Computed values

MgZr3N [Pmmm, no. 47] | HISS | mean density of states in a window of roughly ±0.4 eV centred on EF: 0.400 states/eV per atom
ThAu2Si2(1 0 0) [I4/mmm, no. 139], thickness t = 8.6 Å | r2SCAN+SOC | mean density of states in a window of roughly ±0.2 eV centred on EF: 0.464 states/eV per atom
Sr3PbTe4 [P4/mmm, no. 123], neutral Sr self-interstitial, 32 atoms/cell | DD-PBE0 | computed widest band gap in the vicinity of the Fermi level: 1.191 eV | computed occupied-unoccupied gap: 1.191 eV
TaPt4(0 0 1) [I4/m, no. 87], thickness t = 11.7 Å | r2SCAN+SOC | mean density of states in a window of roughly ±0.2 eV centred on EF: 0.703 states/eV per atom
ZnSnAsSb(0 1 0) [Cc, no. 9], thickness t = 8.6 Å | DFT-HSE06 | E_vac − E_VBM: 5.1 eV
YVO4 [C2/c], Na substituting for Y, 1 in 4 | DFT-PBEsol (remark: doubtful: it relaxed to a cell whose proportions differ from the given one's by over 8%) | net μ_spin per cell: 2 Bohr magnetons | maximum local spin moment: 0.188 Bohr magnetons
SrHgSn(11-20) [P63mc, no. 186], thickness t = 4.9 Å | HSE03 | E_vac − E_VBM: 3.2 eV
CaIrGa4 [Pmma], Hg substituting for Ga (next to 2 Ca, 8 Ga and 2 Ir), 1 in 16 | DFT-r2SCAN | length of lattice vector a: 7.713 Å | b lattice parameter: 4.075 Å | length of lattice vector c: 7.071 Å | average distance from the dopant site to its 12 nearest neighbors: 2.986 Å | change in cell volume per atom: 1.422 %
Y4SnTe4(0 1 0) [C2/m, no. 12], thickness t = 8.6 Å | DFT-r2SCAN | conduction band minimum below the vacuum level: 3.8 eV
GaAlNP [P-4m2], Pb substituting for Al, 1 in 8 | HISS | mean density of states in a window of roughly ±0.4 eV centred on EF: 0.050 states/eV per atom
MnIr8 [I4/mmm, no. 139] | DFT-HSE06 | mean density of states in a window of roughly ±0.4 eV centred on EF: 0.566 states/eV per atom | spin polarization around the Fermi energy: 9.14 % | maximum local spin moment: 3.807 Bohr magnetons
HgZn5Se6 [P1, no. 1], Al substituting for Zn (site 1 of 5), 1/20 substitution | DFT-r2SCAN | length of lattice vector a: 4.060 Å | b lattice parameter: 6.669 Å | length of lattice vector c: 10.83 Å | average distance from the dopant site to its 4 nearest neighbors: 2.433 Å | change in cell volume per atom: 0.967 %